compound & system & theory & shortest S-Mo contact [Å] & Bader charge of the S solute [e] & increase in normal expansion over the pure, solute-free grain boundary [Å] \\
\hline
S at the Σ13 (510)[001] symmetric tilt grain boundary in bcc Mo & interstitial, 3.95 solute atoms per nm² & DFT-r2SCAN & 2.40 & -1.17 & 0.32 \\